First-principles data

Task: estimate the DFT-r2SCAN result for a PbAl2O4(120) slab (space group Ama2) (top layer a half-occupied layer of O, then O and Al).
Answer: average surface energy 1.42 J/m2, height of occupied surface states above the valence-band maximum (VBM) 0.95 eV, empty surface state depth below E_C 0.18 eV and mean direction-averaged surface stress (tensile positive) -0.6 N/m

Task: estimate the DFT-r2SCAN result for a Cr2Te3(0001) slab (space group P-31c) (top layer Cr, then 3 Te and, on the other side, top layer 3 Te, then Cr).
Answer: average surface energy 0.46 J/m2 and mean direction-averaged surface stress (tensile positive) 0.4 N/m

Task: estimate the DFT-r2SCAN result for the (011) surface of La3NiSi3 (space group Imm2) (ending in La over La, Si and Ni and, on the other side, ending in La over Si and Si).
Answer: average surface energy 1.29 J/m2 and mean direction-averaged surface stress (tensile positive) 0.8 N/m

Task: estimate the DFT-r2SCAN result for a Sr3Ti2O5F4(001) slab (space group I4/mmm) (top layer F, then Sr and, on the other side, top layer TiO2, then SrO).
Answer: average surface energy 0.91 J/m2, height of occupied surface states above the valence-band maximum (VBM) 0.45 eV and mean direction-averaged surface stress (tensile positive) 2.5 N/m

Task: estimate the DFT-r2SCAN result for the (101) surface of LaZn2InAl (space group I-4m2) (ending in half a plane of La over In and, on the other side, ending in half a plane of La over Al).
Answer: average surface energy 1.26 J/m2 and mean direction-averaged surface stress (tensile positive) 0.9 N/m

Task: estimate the DFT-r2SCAN result for the (100) surface of Zn2Si2SbAs3 (space group C2) (ending in half a plane of SbAs over ZnSi).
Answer: average surface energy 0.85 J/m2, empty surface state depth below E_C 0.46 eV and mean direction-averaged surface stress (tensile positive) 1.5 N/m

Q: What does DFT-r2SCAN give for a GaCr4S8(111) slab (space group F-43m) (top layer Cr, then 3 S and, on the other side, top layer Ga, then 4 S)?
A: The average surface energy is 0.64 J/m2 and the mean direction-averaged surface stress (tensile positive) is 0.2 N/m.

Task: estimate the DFT-r2SCAN result for a BaIr2Cu(01-12) slab (space group R3m) (top layer Cu, then BaIr and, on the other side, top layer Ir, then BaIr).
Answer: average surface energy 1.43 J/m2 and mean direction-averaged surface stress (tensile positive) 0.9 N/m

Task: estimate the DFT-r2SCAN result for a EuAl2Ge2(10-10) slab (space group P-3m1) (top layer Eu, then AlGe and, on the other side, top layer AlGe, then AlGe).
Answer: average surface energy 1.07 J/m2 and mean direction-averaged surface stress (tensile positive) 0.6 N/m

Q: What does DFT-r2SCAN give for the (111) surface of CsCl-type LaZn (space group Pm-3m) (ending in Zn over La and, on the other side, ending in La over Zn)?
A: The average surface energy is 1.01 J/m2 and the mean direction-averaged surface stress (tensile positive) is 0.8 N/m.

Q: What does DFT-r2SCAN give for a Ba2CoRhGa6(0001) slab (space group R-3m) (top layer Rh, then Ba and, on the other side, top layer Ba, then 3 Ga)?
A: The average surface energy is 1.03 J/m2 and the mean direction-averaged surface stress (tensile positive) is 0.5 N/m.

Task: estimate the DFT-r2SCAN result for a BaPtSn3(101) slab (space group I4mm) (top layer Sn, then Pt and, on the other side, top layer Ba, then Sn and Sn).
Answer: average surface energy 0.78 J/m2 and mean direction-averaged surface stress (tensile positive) 0.9 N/m

Task: estimate the DFT-r2SCAN result for the (010) surface of Ag3Sb (space group Pmmn) (ending in AgSb over 2 Ag and, on the other side, ending in 2 Ag over AgSb).
Answer: average surface energy 0.62 J/m2 and mean direction-averaged surface stress (tensile positive) 1.0 N/m

Task: estimate the DFT-r2SCAN result for an YPt2Sn(0001) slab (space group P63/mmc) (top layer a half-occupied layer of Pt, then Sn and, on the other side, top layer a half-occupied layer of Pt, then Y).
Answer: average surface energy 1.38 J/m2 and mean direction-averaged surface stress (tensile positive) 1.2 N/m

Q: What does DFT-r2SCAN give for a Hf2AlSi2(011) slab (space group Immm) (top layer Al, then HfSi and, on the other side, top layer HfSi, then HfSi)?
A: The average surface energy is 1.62 J/m2 and the mean direction-averaged surface stress (tensile positive) is 2.1 N/m.

Q: What does DFT-r2SCAN give for an A15 V3Sb(100) slab (top layer V2Sb, then V and, on the other side, top layer V, then V2Sb)?
A: The average surface energy is 2.30 J/m2 and the mean direction-averaged surface stress (tensile positive) is 1.7 N/m.

Task: estimate the DFT-r2SCAN result for a Sc3Rh5B2(110) slab (space group P4/mbm) (top layer 2 Sc, then ScRh2 and, on the other side, top layer ScRh2, then B).
Answer: average surface energy 2.27 J/m2 and mean direction-averaged surface stress (tensile positive) 2.7 N/m

Q: What does DFT-r2SCAN give for a SrRu3O12(01-12) slab (space group R3c) (top layer O, then O and Ru)?
A: The average surface energy is 0.081 J/m2 and the mean direction-averaged surface stress (tensile positive) is 0.1 N/m.

Task: estimate the DFT-r2SCAN result for an In3SeS3(211) slab (space group I-43m) (top layer In2S2, then In3SeS3 and, on the other side, top layer 2 S, then In3SeS3).
Answer: average surface energy 0.28 J/m2 and mean direction-averaged surface stress (tensile positive) 0.3 N/m

Task: estimate the DFT-r2SCAN result for the (0001) surface of Sc2Co3Ir (space group R-3m) (ending in half a plane of Sc over Ir and, on the other side, ending in half a plane of Sc over 3 Co).
Answer: average surface energy 2.31 J/m2 and mean direction-averaged surface stress (tensile positive) 2.3 N/m

Task: estimate the DFT-r2SCAN result for a ScAlCO(10-11) slab (space group R-3m) (top layer O, then Al and, on the other side, top layer Sc, then O).
Answer: average surface energy 2.44 J/m2 and mean direction-averaged surface stress (tensile positive) -0.3 N/m

Task: estimate the DFT-r2SCAN result for a TiCr2(311) slab (space group Fd-3m) (top layer Cr, then Ti and, on the other side, top layer Ti, then 3 Cr).
Answer: average surface energy 3.22 J/m2 and mean direction-averaged surface stress (tensile positive) 2.0 N/m

Q: What does DFT-r2SCAN give for the (100) surface of LaPd6Bi (space group P4/mmm) (ending in LaPd2Bi over 4 Pd and, on the other side, ending in 4 Pd over LaPd2Bi)?
A: The average surface energy is 1.20 J/m2 and the mean direction-averaged surface stress (tensile positive) is 1.7 N/m.

Q: What does DFT-r2SCAN give for a Bi2Cu2O2TeS(101) slab (space group P4mm) (top layer Bi, then O and, on the other side, top layer Bi, then Cu)?
A: The average surface energy is 0.45 J/m2 and the mean direction-averaged surface stress (tensile positive) is 0.4 N/m.

Q: What does DFT-r2SCAN give for a BaYMn2O5(100) slab (space group P4/mmm) (top layer BaYO2, then Mn2O3 and, on the other side, top layer Mn2O3, then BaYO2)?
A: The average surface energy is 1.37 J/m2 and the mean direction-averaged surface stress (tensile positive) is 2.4 N/m.

Q: What does DFT-r2SCAN give for the (010) surface of LaFeSi2 (space group Cmcm) (ending in La over Si and, on the other side, ending in Si over 2 Fe)?
A: The average surface energy is 1.45 J/m2 and the mean direction-averaged surface stress (tensile positive) is 0.2 N/m.

Task: estimate the DFT-r2SCAN result for the (11-20) surface of HfCoGa (space group P-62m) (ending in Ga over 2 Hf and, on the other side, ending in 2 Ga over 3 Co).
Answer: average surface energy 2.19 J/m2 and mean direction-averaged surface stress (tensile positive) 2.0 N/m

Q: What does DFT-r2SCAN give for an YRh5(0001) slab (space group P6/mmm) (top layer 3 Rh, then YRh2 and, on the other side, top layer YRh2, then 3 Rh)?
A: The average surface energy is 2.11 J/m2 and the mean direction-averaged surface stress (tensile positive) is 1.9 N/m.

Q: What does DFT-r2SCAN give for a Hf3ZrO8(112) slab (space group I-42m) (top layer 2 O, then 2 O and Hf3Zr)?
A: The average surface energy is 1.33 J/m2, the height of occupied surface states above the valence-band maximum (VBM) is 0.53 eV and the mean direction-averaged surface stress (tensile positive) is 5.1 N/m.

Task: estimate the DFT-r2SCAN result for the (0001) surface of La7Pd3 (space group P63mc) (ending in La over 3 La and, on the other side, ending in 3 Pd over 3 La).
Answer: average surface energy 0.89 J/m2 and mean direction-averaged surface stress (tensile positive) 0.0 N/m

Task: estimate the DFT-r2SCAN result for the (110) surface of ThFe2Al10 (space group Cmcm) (ending in half a plane of Al over Al and, on the other side, ending in half a plane of Al over 3 Al).
Answer: average surface energy 1.55 J/m2 and mean direction-averaged surface stress (tensile positive) 1.3 N/m

Q: What does DFT-r2SCAN give for the (110) surface of Ag2MgGaF7 (space group Imma) (ending in half a plane of F over F and F)?
A: The average surface energy is 0.65 J/m2, the height of occupied surface states above the valence-band maximum (VBM) is 0.42 eV and the mean direction-averaged surface stress (tensile positive) is 1.0 N/m.